Simulation summary

1. decomposition of H2O* into OH* and H* over Rh(211) with MeCp preadsorbed at 1.7 × 10¹⁴ cm⁻², 1.78 nm² cell: optB88-vdW//rev-vdW-DF2 (remark: the same calculation in rev-vdW-DF2 missed its lab check on clean surfaces' barriers; the layer has a lower arrangement that the search missed; counts from the reactant's rearranged layer) reverse barrier height, E_b,rev, from products at infinite separation on the surface 1.33 eV
2. NH3-mediated Ge–Si bond hydrolysis in GeH2(OH)–SiH3 (SiGe cluster model) in water, 3 further explicit waters, etchant at 1 mol/L, direct path with no adduct: ωB97M-V/SMD//B3LYP-D4 (remark: this method missed its lab check) ΔE_elec of the reactant complex vs. separated reactants -30.1 kJ mol⁻¹, electronic energy of the first transition state relative to the separated reactants (Ge-O forms, Ge-Si breaks and H transfer) 69.9 kJ/mol, ΔE_el(INT, bond cleaved, new group on the central atom) vs. separated reactants 50.7 kJ mol⁻¹, ΔE(TS2, H transfer) relative to separated reactants 74.1 kJ mol⁻¹, product complex (PC) electronic energy relative to infinitely separated reactants -50.2 kJ mol⁻¹
3. fluorinated α-Al2O3(0001), with 10.2 F per nm², reaction Al* + 3 F* + 3 H(Me2amd)(g) → Al vacancy + Al(Me2amd)3(g) + 3 HF(g) (Me2amd = N,N'-dimethylacetamidinate) at a top Al atom (originally bonded to 3 F and 3 O), in a rebuilt form of the surface, 1.37 nm² cell: rev-vdW-DF2//r2SCAN+rVV10 (remark: r2SCAN+rVV10 missed its lab check on which materials etch; the surface has many rebuilt forms, and lower ones may exist) overall energy of reaction per atom etched 5.00 eV
4. O interstitial adjacent to the As-terminated In0.5Ga0.5As(001)/Al2O3 interface, 0.2 Å into the In0.5Ga0.5As from interface 1, the upper As-terminated (001) face of In0.5Ga0.5As against Al2O3, bonded to 1 Al + 1 As at charge +2, bonded to 1 Al + 1 As at charge 0: TASK (remark: one site in one model; one charge is only metastable; includes a wider rearrangement of the stack; the same calculation in HSE06 missed its lab check) +2/+1 trap level above the In0.5Ga0.5As valence band edge -0.13 eV, +2/0 trap level above the In0.5Ga0.5As valence band edge -0.16 eV, +1/0 trap level above the In0.5Ga0.5As valence band edge -0.19 eV